Relaxed structures from a DFT study of Mg on Si's site at the perfect screw dislocation in SiC (F-43m)

They can include metastable forms and reference structures, such as a clean host or a free molecule. Learned potentials proposed many of the starting structures, and made any amorphous part.

The defect in the dipole's cell (C288MgSi287, charge +2, net moment 0.1 μB), relaxed in r2SCAN:
576
Lattice="16.3671 -15.1168 1.5399 15.8743 15.1168 -1.5401 0 0 12.3218" pbc="T T T"
Si 23.155 7.877 -0.736
C 10.642 7.19 -0.579
C 21.363 7.276 -0.587
Si 10.642 5.304 -0.525
Si 12.425 7.827 -0.472
Si 19.552 10.427 -0.456
C 14.237 4.708 -0.39
C 19.586 4.759 -0.443
Si 16.011 5.357 -0.383
C 16.002 7.244 -0.415
Si 17.781 7.891 -0.441
C 12.422 9.714 -0.443
C 17.772 9.78 -0.397
Si 14.198 10.364 -0.367
Si 14.263 2.822 -0.279
C 14.177 12.251 -0.249
Si 15.94 12.911 -0.217
C 10.923 -0.39 0.048
Mg 25.905 0.253 -0.014
Si 31.335 0.305 0.03
C 15.88 14.797 -0.015
Si 4.422 0.37 0.074
C 19.778 -2.809 0.297
Si 10.877 -2.278 0.299
C 4.373 2.25 0.304
Si 21.555 -2.169 0.364
Si 27.676 2.809 0.389
C 9.128 -2.987 0.529
Si 6.147 2.868 0.506
Si 9.096 -4.814 0.61
C 25.887 2.311 0.58
C 6.144 4.756 0.582
C 23.406 -5.338 0.652
Si 24.066 5.363 0.723
Si 7.938 5.339 0.81
C 7.945 7.232 0.762
C 24.066 7.245 0.754
C 7.285 -5.358 0.85
Si 25.192 -4.735 0.882
C 25.169 -2.762 0.942
C 22.265 4.786 0.922
Si 9.737 7.832 0.913
Si 22.258 2.931 0.989
Si 20.465 7.909 0.99
C 20.462 9.8 1.039
Si 5.422 -2.134 1.15
C 8.27 -0.459 1.125
C 9.804 2.145 1.071
C 11.553 4.684 1.058
Si 13.332 5.325 1.125
Si 18.687 5.385 1.105
C 13.324 7.213 1.086
C 18.682 7.271 1.082
Si 15.103 7.859 1.125
Si 11.52 10.348 1.074
C 3.65 -2.798 1.208
Si 26.969 -2.219 1.186
C 20.499 2.251 1.201
Si 11.574 2.795 1.172
C 16.911 4.737 1.165
C 15.093 9.747 1.165
Si 16.868 10.397 1.17
C 15.166 2.194 1.297
Si 16.931 2.851 1.271
C 16.839 12.284 1.289
Si 20.499 0.369 1.443
C 18.767 -0.292 1.521
Si 9.946 0.268 1.462
Si 15.226 0.308 1.503
C 5.316 -0.255 1.583
C 13.475 -0.349 1.552
Si 1.754 0.341 1.557
Si 28.707 0.303 1.601
Si 13.52 -2.234 1.747
C 26.989 -0.378 1.68
C 15.405 -12.924 1.768
Si 17.174 -12.267 1.783
C 17.09 -2.831 1.761
Si 18.855 -2.175 1.774
Si 3.476 2.876 1.847
C 17.155 -10.38 1.888
Si 13.584 -9.781 1.934
Si 18.932 -9.735 1.945
Si 15.351 -7.253 1.926
C 15.341 -5.365 1.885
Si 17.115 -4.719 1.88
C 11.757 -2.884 1.855
C 28.622 2.184 1.854
C 11.807 -10.412 2.012
C 13.574 -7.894 1.967
C 18.928 -7.845 1.968
C 20.71 -5.316 2.008
Si 11.766 -4.768 1.964
C 22.513 -2.789 2.035
Si 8.181 -2.245 2.015
Si 9.987 -7.277 2.136
Si 20.711 -7.209 2.061
C 9.987 -5.4 2.131
Si 22.501 -4.698 2.135
Si 6.996 0.446 2.109
C 7.053 2.309 2.099
Si 24.992 2.871 2.153
C 24.971 4.747 2.217
Si 23.157 7.89 2.347
C 26.106 -5.394 2.443
C 8.859 4.698 2.422
Si 6.378 -4.69 2.452
C 6.385 -2.79 2.547
Si 23.121 0.464 2.535
C 23.182 2.31 2.478
Si 8.858 2.805 2.492
Si 21.364 5.4 2.502
C 10.637 7.209 2.498
C 21.365 7.28 2.497
Si 24.305 -2.232 2.555
C 19.585 4.762 2.637
Si 10.644 5.315 2.552
Si 12.421 7.837 2.604
Si 17.78 7.889 2.639
C 12.413 9.73 2.631
Si 19.551 10.421 2.624
C 27.882 -2.869 2.73
Si 19.594 2.881 2.74
C 14.233 4.702 2.69
Si 16.009 5.354 2.697
C 16.001 7.241 2.665
C 17.771 9.776 2.683
Si 14.193 10.369 2.711
Si 2.73 -2.174 2.813
Si 29.653 -2.227 2.847
C 12.481 2.16 2.774
C 17.832 2.227 2.83
Si 14.255 2.814 2.801
C 14.169 12.257 2.833
Si 15.936 12.912 2.868
C 21.452 -0.253 3.001
Si 12.533 0.279 3.042
Si 17.875 0.342 3.028
C 10.732 -0.373 3.133
C 2.629 -0.292 3.067
C 16.131 -0.32 3.068
C 29.633 -0.342 3.082
Si 31.371 0.316 3.106
Si 4.365 0.361 3.147
C 15.877 14.798 3.082
Si 26.086 0.306 3.189
C 18.076 -12.89 3.301
Si 14.515 -12.287 3.346
C 14.424 -2.862 3.301
Si 16.185 -2.206 3.267
C 14.487 -10.401 3.45
Si 16.262 -9.756 3.438
C 18.021 -5.335 3.446
Si 14.443 -4.748 3.417
C 19.776 -2.797 3.379
Si 10.834 -2.249 3.379
Si 21.547 -2.142 3.437
C 4.371 2.251 3.385
C 19.829 -10.357 3.492
C 16.251 -7.868 3.467
Si 12.675 -7.276 3.524
Si 18.029 -7.225 3.492
C 12.67 -5.392 3.49
Si 19.8 -4.693 3.504
C 24.405 -0.446 3.466
Si 27.704 2.814 3.452
Si 10.896 -9.784 3.596
Si 21.609 -9.727 3.628
C 10.894 -7.908 3.634
C 21.609 -7.845 3.633
C 9.046 -2.815 3.605
C 25.923 2.174 3.575
Si 6.135 2.923 3.597
C 23.408 -5.362 3.734
Si 9.066 -4.736 3.688
C 6.138 4.783 3.669
Si 23.401 -7.249 3.788
Si 24.058 5.37 3.804
C 7.944 7.23 3.844
C 24.06 7.25 3.839
C 7.28 -5.337 3.933
Si 7.94 5.342 3.893
Si 25.217 -4.815 3.967
C 25.251 -2.981 4.033
C 22.266 4.761 4.008
Si 9.737 7.823 4.011
Si 22.26 2.88 4.081
C 11.546 4.673 4.136
Si 20.46 7.908 4.071
C 20.454 9.793 4.122
Si 5.423 -2.155 4.229
C 9.784 2.117 4.173
C 16.909 4.736 4.245
Si 13.328 5.32 4.203
Si 18.684 5.384 4.186
C 13.322 7.21 4.16
C 18.679 7.268 4.163
Si 15.102 7.858 4.203
C 15.092 9.746 4.242
Si 11.518 10.335 4.17
Si 16.869 10.397 4.249
C 3.65 -2.809 4.287
Si 27 -2.268 4.288
C 20.492 2.25 4.282
Si 11.564 2.78 4.259
Si 16.928 2.851 4.35
C 15.164 2.194 4.374
C 16.841 12.285 4.369
Si 20.532 0.373 4.508
C 13.472 -0.352 4.599
C 27.047 -0.384 4.594
C 5.257 -0.29 4.641
C 18.778 -0.286 4.595
Si 15.22 0.307 4.564
Si 6.977 0.418 4.627
Si 9.899 0.242 4.72
Si 1.756 0.341 4.655
Si 28.746 0.286 4.659
C 15.421 -12.916 4.848
C 17.089 -2.829 4.844
Si 13.515 -2.238 4.814
Si 17.185 -12.263 4.864
C 11.751 -2.89 4.912
Si 18.853 -2.171 4.854
C 28.624 2.169 4.922
Si 3.476 2.875 4.932
C 17.16 -10.377 4.969
Si 13.584 -9.781 5.015
Si 18.934 -9.735 5.025
C 13.573 -7.895 5.049
C 18.927 -7.849 5.048
Si 15.351 -7.252 5.008
C 15.341 -5.365 4.968
Si 11.764 -4.773 5.033
Si 17.115 -4.718 4.962
C 11.803 -10.419 5.09
Si 20.708 -7.218 5.139
C 20.702 -5.329 5.086
C 22.488 -2.825 5.09
C 24.379 -0.469 5.143
Si 9.983 -7.276 5.2
C 9.983 -5.4 5.181
Si 22.487 -4.718 5.204
C 7.04 2.24 5.157
Si 24.962 2.817 5.209
Si 8.174 -2.297 5.273
C 24.968 4.707 5.272
Si 23.153 7.881 5.43
Si 6.368 -4.704 5.543
Si 24.293 -2.306 5.453
C 8.849 4.686 5.501
C 26.106 -5.413 5.554
C 8.263 -0.468 5.611
C 23.158 2.252 5.585
Si 8.837 2.794 5.571
Si 10.642 5.299 5.634
Si 21.359 5.401 5.575
C 10.642 7.181 5.578
C 21.361 7.278 5.574
C 6.367 -2.818 5.65
C 19.582 4.76 5.718
C 16.001 7.243 5.745
Si 12.424 7.821 5.685
Si 17.781 7.891 5.72
C 12.422 9.704 5.71
Si 19.552 10.426 5.705
C 27.874 -2.898 5.829
Si 19.589 2.878 5.819
C 14.236 4.708 5.77
Si 16.011 5.356 5.777
C 17.771 9.779 5.765
Si 14.194 10.359 5.792
Si 2.735 -2.17 5.894
Si 29.637 -2.241 5.939
C 12.499 2.164 5.856
C 17.826 2.225 5.91
Si 14.262 2.821 5.881
C 14.172 12.247 5.911
Si 15.935 12.907 5.946
C 16.111 -0.32 6.145
C 21.366 -0.295 6.092
Si 26.012 0.25 6.053
Si 12.617 0.279 6.12
Si 17.862 0.34 6.098
Si 23.077 0.431 6.089
C 10.923 -0.39 6.209
C 29.589 -0.357 6.176
C 2.66 -0.287 6.156
Si 31.341 0.306 6.2
Si 4.422 0.368 6.238
C 15.871 14.792 6.155
Si 16.174 -2.206 6.345
C 18.076 -12.89 6.386
Si 14.515 -12.291 6.424
C 14.41 -2.859 6.381
C 14.485 -10.406 6.529
Si 16.26 -9.759 6.518
C 16.249 -7.873 6.547
C 18.016 -5.342 6.527
Si 14.435 -4.748 6.497
C 19.768 -2.813 6.459
Si 10.877 -2.278 6.461
Si 21.535 -2.164 6.503
C 4.371 2.247 6.467
Si 27.683 2.784 6.513
C 19.829 -10.357 6.575
Si 12.668 -7.277 6.605
Si 18.026 -7.23 6.572
C 12.659 -5.39 6.571
Si 19.793 -4.703 6.582
C 25.896 2.121 6.61
Si 10.887 -9.794 6.671
Si 21.607 -9.724 6.719
C 10.882 -7.906 6.712
C 21.608 -7.841 6.718
C 9.128 -2.986 6.691
Si 6.145 2.865 6.668
C 6.141 4.75 6.744
C 23.399 -5.355 6.813
Si 9.095 -4.812 6.773
Si 23.401 -7.249 6.87
Si 24.064 5.353 6.876
C 7.941 7.218 6.922
C 24.065 7.237 6.917
C 7.284 -5.355 7.015
Si 25.188 -4.768 7.043
Si 7.936 5.331 6.971
C 25.172 -2.848 7.1
Si 22.251 2.935 7.144
C 22.259 4.79 7.083
Si 9.737 7.811 7.074
C 9.804 2.144 7.233
C 11.552 4.682 7.219
C 13.322 7.21 7.246
C 18.681 7.27 7.244
Si 20.464 7.909 7.152
C 20.461 9.799 7.201
Si 11.52 10.318 7.233
Si 5.422 -2.135 7.313
C 8.27 -0.46 7.286
Si 11.574 2.794 7.334
C 16.91 4.736 7.327
Si 13.331 5.323 7.286
Si 18.685 5.384 7.268
Si 15.101 7.857 7.286
C 15.09 9.745 7.325
Si 16.866 10.395 7.33
C 3.65 -2.799 7.37
Si 26.956 -2.266 7.358
C 20.49 2.25 7.361
Si 16.93 2.85 7.433
C 15.165 2.194 7.459
C 16.837 12.282 7.45
C 26.825 -0.388 7.624
Si 9.946 0.267 7.624
Si 20.466 0.36 7.585
C 5.316 -0.256 7.746
C 13.474 -0.35 7.714
C 18.741 -0.296 7.679
Si 1.747 0.337 7.725
Si 15.225 0.308 7.665
Si 28.64 0.273 7.73
C 15.408 -12.924 7.931
Si 17.176 -12.268 7.946
C 17.08 -2.835 7.921
Si 13.519 -2.236 7.908
Si 18.841 -2.18 7.93
C 17.154 -10.381 8.05
C 15.336 -5.371 8.046
Si 17.109 -4.723 8.04
C 11.756 -2.886 8.016
C 28.589 2.154 8
Si 3.471 2.872 8.01
Si 13.575 -9.794 8.092
Si 18.93 -9.737 8.106
C 13.567 -7.906 8.127
C 18.924 -7.849 8.129
Si 15.346 -7.259 8.086
Si 11.765 -4.771 8.126
C 11.791 -10.441 8.163
Si 20.706 -7.217 8.221
C 20.701 -5.325 8.168
C 22.497 -2.81 8.185
Si 8.18 -2.246 8.177
Si 9.985 -7.282 8.297
C 9.986 -5.404 8.293
Si 22.49 -4.718 8.29
Si 6.996 0.444 8.272
C 7.052 2.308 8.261
Si 24.978 2.801 8.287
C 24.979 4.691 8.347
Si 23.157 7.884 8.506
C 26.106 -5.43 8.602
Si 6.378 -4.691 8.615
Si 23.069 0.466 8.55
C 23.168 2.313 8.64
C 8.858 4.694 8.585
C 6.385 -2.79 8.71
Si 24.299 -2.316 8.656
Si 8.857 2.803 8.654
Si 10.644 5.311 8.716
Si 21.363 5.4 8.663
C 10.637 7.201 8.664
C 21.364 7.28 8.659
C 19.585 4.761 8.8
C 16 7.24 8.826
Si 12.421 7.83 8.769
Si 17.779 7.888 8.801
C 12.413 9.717 8.797
C 17.77 9.775 8.844
Si 19.55 10.42 8.785
C 27.876 -2.925 8.872
C 12.481 2.16 8.937
Si 19.595 2.879 8.901
C 14.232 4.702 8.852
Si 16.009 5.353 8.859
Si 14.19 10.364 8.873
Si 2.728 -2.176 8.975
Si 29.631 -2.247 9.006
C 17.832 2.226 8.994
Si 14.255 2.814 8.964
C 14.162 12.252 8.992
Si 15.929 12.909 9.026
C 21.425 -0.26 9.143
C 29.567 -0.361 9.223
C 2.627 -0.294 9.23
C 16.129 -0.321 9.234
Si 12.533 0.279 9.204
Si 17.872 0.341 9.192
C 15.861 14.795 9.233
C 10.732 -0.374 9.294
Si 26.048 0.228 9.294
Si 31.328 0.302 9.264
Si 4.363 0.359 9.31
Si 16.182 -2.208 9.429
C 18.07 -12.894 9.466
Si 14.494 -12.305 9.503
C 14.421 -2.865 9.464
C 19.763 -2.805 9.534
Si 10.834 -2.25 9.541
C 24.313 -0.519 9.494
C 4.369 2.249 9.547
C 14.473 -10.416 9.609
Si 16.252 -9.766 9.598
C 16.244 -7.877 9.628
C 18.014 -5.341 9.606
Si 14.44 -4.752 9.579
Si 21.523 -2.145 9.572
Si 27.681 2.779 9.609
C 19.825 -10.362 9.654
Si 10.893 -9.808 9.75
Si 12.67 -7.286 9.685
Si 18.023 -7.232 9.652
C 12.667 -5.4 9.651
Si 19.791 -4.7 9.661
C 25.899 2.107 9.723
Si 21.605 -9.735 9.789
C 10.89 -7.926 9.792
C 21.604 -7.854 9.793
Si 9.066 -4.739 9.849
C 9.046 -2.817 9.767
Si 6.134 2.922 9.759
C 6.138 4.782 9.831
Si 23.396 -7.266 9.947
C 23.399 -5.383 9.891
Si 24.062 5.346 9.95
C 7.944 7.229 10.007
C 24.065 7.232 9.991
C 7.281 -5.342 10.094
Si 25.211 -4.855 10.117
Si 7.94 5.341 10.055
C 25.237 -3.032 10.162
Si 22.267 2.882 10.228
C 22.267 4.76 10.167
Si 9.737 7.823 10.176
Si 20.46 7.908 10.232
C 9.784 2.117 10.335
C 11.546 4.674 10.3
Si 18.685 5.383 10.348
C 13.322 7.209 10.326
C 18.679 7.268 10.324
C 20.454 9.792 10.283
Si 11.521 10.331 10.336
C 3.65 -2.81 10.448
Si 26.993 -2.331 10.422
Si 5.424 -2.156 10.39
C 20.501 2.249 10.443
Si 11.564 2.78 10.421
C 16.91 4.736 10.408
Si 13.329 5.32 10.367
Si 15.102 7.858 10.366
C 15.092 9.746 10.404
Si 16.869 10.397 10.409
C 15.166 2.194 10.537
Si 16.93 2.85 10.513
C 16.841 12.286 10.527
C 27.001 -0.515 10.634
Si 15.222 0.307 10.728
Si 20.543 0.372 10.655
C 13.473 -0.353 10.763
C 5.258 -0.291 10.801
C 18.789 -0.288 10.765
Si 28.668 0.246 10.832
Si 1.746 0.338 10.811
Si 6.978 0.418 10.788
C 24.084 -0.615 10.949
Si 9.899 0.242 10.881
C 15.394 -12.929 11.01
Si 17.167 -12.272 11.026
C 17.09 -2.831 11.006
Si 13.515 -2.239 10.976
Si 18.855 -2.173 11.015
C 17.15 -10.385 11.129
C 15.338 -5.369 11.129
Si 17.113 -4.721 11.123
C 11.752 -2.892 11.073
C 28.579 2.143 11.097
Si 3.472 2.874 11.092
Si 13.573 -9.797 11.176
Si 18.928 -9.741 11.186
C 13.567 -7.906 11.21
C 18.921 -7.853 11.209
Si 15.346 -7.259 11.169
C 20.695 -5.336 11.245
Si 11.763 -4.775 11.194
C 22.462 -2.847 11.245
C 11.79 -10.445 11.25
Si 20.704 -7.226 11.299
C 9.984 -5.406 11.341
C 7.042 2.241 11.318
Si 9.985 -7.285 11.358
Si 22.483 -4.74 11.36
Si 8.174 -2.298 11.433
Si 24.969 2.813 11.408
C 24.975 4.708 11.432
Si 24.285 -2.37 11.571
C 26.104 -5.409 11.719
Si 6.368 -4.706 11.702
C 23.166 2.261 11.737
Si 8.838 2.796 11.732
C 8.85 4.69 11.663
Si 21.363 5.4 11.735
C 6.367 -2.819 11.81
C 8.263 -0.469 11.772
C 27.873 -2.904 11.994
C 12.499 2.164 12.017
Si 19.595 2.877 11.978
Si 2.735 -2.17 12.052
Si 29.637 -2.244 12.1
C 17.832 2.225 12.072
Si 23.121 0.45 12.172
C 29.58 -0.358 12.333
C 2.659 -0.286 12.311
C 16.119 -0.319 12.309
C 21.405 -0.304 12.268
Si 12.617 0.28 12.281
Si 17.874 0.341 12.264
C 18.07 -12.892 12.544
C 14.414 -2.858 12.543
Si 16.179 -2.205 12.507
Si 14.486 -12.309 12.591
C 14.474 -10.417 12.691
C 19.828 -10.356 12.735
Si 16.253 -9.766 12.679
C 16.246 -7.876 12.708
Si 18.025 -7.231 12.733
C 12.661 -5.39 12.732
C 18.018 -5.341 12.688
Si 14.437 -4.747 12.659
Si 19.798 -4.702 12.745
Si 10.893 -9.796 12.834
Si 12.669 -7.277 12.766
Si 21.608 -9.721 12.879
C 10.884 -7.906 12.873
C 21.611 -7.836 12.878
Si 23.405 -7.24 13.031
